Simulation summary

* MgCp2 adsorbed on bare α-quartz SiO2(0001), closed by siloxane bridges, coverage 0.70 per nm², intact: HSE06-D3//r2SCAN+rVV10 (remark: not checked against measurements) adsorption energy (negative if bound) -0.56 eV
* Mo(CO)6 adsorbed on fluorinated monoclinic HfO2(001), with 7.6 bridging F per nm², coverage 0.95 per nm², intact: RPBE-D3//r2SCAN+rVV10 (remark: not checked against measurements; one of several forms of this termination; the surface is metastable, as it has a lower form) adsorption energy (negative if bound) -0.55 eV
* GaMe3 adsorbed on bare α-Al2O3(0001), molecularly adsorbed at 0.73 per nm²: ωB97M-V//r2SCAN+rVV10 (remark: not checked against measurements; at best metastable, as a reacted form is lower in r2SCAN+rVV10) adsorption energy (negative if bound) -1.76 eV
* CF4 on Si(100)-(2×1) with each dimer atom capped by a single Cl, molecularly adsorbed at 0.85 per nm²: RPBE-D3//r2SCAN+rVV10 (remark: not checked against measurements) adsorption energy (negative if bound) -0.08 eV